| Formula | Symmetry | System | Method | Remark | Surface energy γ [J m-2] |
|---|---|---|---|---|---|
| Co3Ga4 | R-3m | (0001) surface, 12.8 Å film | PET-OMat-S (machine-learned potential) | - | 1.3 |
| Y3Sb2Se | #164 | (11-20) surface, 8.5 Å thick layer | DFT (PBEsol) | - | 1.1 |
| Ti2VSi6 | #21 | (001) surface, 12.9 Å thick layer | SevenNet-0 (machine-learned potential) | - | 1.4 |
| potassium hydrosulfide | #160 | (11-20) surface, 9.8 Å thick layer | DFT-LDA | doubtful: it includes the strain energy of another functional's geometry | 0.3 |
| Zr2Al3 | #43 | (100) surface, 7.2 Å thick layer | N12 | doubtful: it includes the strain energy of another functional's geometry | 2.0 |
| HfTi2GeO8 | Immm | (010) surface, 9.7 Å film | HSE06 hybrid DFT | - | 1.1 |
| V2WB6 | #191 | (10-10) surface, 18.1 Å thick layer | r2SCAN meta-GGA | - | 2.6 |
| CdHgTe2 | #62 | (001) surface, 12.1 Å thick layer | DFT-LDA | doubtful: it includes the strain energy of another functional's geometry | 0.4 |
| MgRuGa | #107 | (110) surface, 11.2 Å thick layer | r2SCAN meta-GGA | - | 1.5 |
| Y3Sc2AlN6 | #12 | (010) surface, 14.7 Å thick layer | HISS | doubtful: it includes the strain energy of another functional's geometry | 2.5 |
| Ti4NbN4 | #87 | (100) surface, 6.7 Å thick layer | r2SCAN meta-GGA | - | 2.4 |
| VPd3Cu2 | P4/mmm | (101) surface, 13.2 Å film | HSE06 hybrid DFT | doubtful: it includes the strain energy of another functional's geometry | 1.6 |
| Ca2RuZn6 | #164 | (0001) surface, 17.4 Å thick layer | HSE06 hybrid DFT | doubtful: it includes the strain energy of another functional's geometry | 0.7 |
| ilmenite-type ZnSiO3 | R-3 | (11-20) surface, 4.8 Å film | r2SCAN meta-GGA | - | 1.3 |
| Pb3Sn3S2Se4 | #164 | (10-10) surface, 10.9 Å thick layer | r2SCAN+rVV10 | doubtful: it includes the strain energy of another functional's geometry | 0.5 |
| Na4InBr5 | #87 | (001) surface, 12.2 Å thick layer | SevenNet-l3i5 (machine-learned potential) | - | 0.1 |